| Compound | System | Method | Remark | Bond distance R(I–Hf) [Å] | Length of the I-Zr bond to the substrate [Å] | H-bond distance as acceptor, measured to the H on the donor O [Å] | Vertical offset Δz from the highest non-H atom of the pre-adsorption surface [Å] |
|---|---|---|---|---|---|---|---|
| hydroxylated monoclinic ZrO2(-111), with 4.5 bridging OH per nm² | I atom (bonded to Hf, and to Zr of the surface; accepting an H bond from O; one of 2 alike) of intact adsorbed HfI4, coverage 0.75 per nm² | r2SCAN+rVV10 | a bond of the surface opens | 2.81 | 3.36 | 2.74 | 1.6 |